Computed values

HfCl4 adsorbed on a full inhibitor layer of 1,2-ethanedithiol (bound by ethanedithiol → C2H5S2* + ½ H2; 3.4 per nm²), less one molecule per cell, on clean W(110) (1.48 nm² surface unit cell) was studied in r2SCAN+rVV10, where its d_min(Hf_molecule–W_surface) equals 2.89 Å, its nearest-neighbour distance from the molecule's Hf to inhibitor S equals 2.61 Å, its precursor Hf height above the top non-hydrogen atom of the undisturbed layer equals -1.1 Å and its net Bader charge on the adsorbed molecule equals -0.69 e.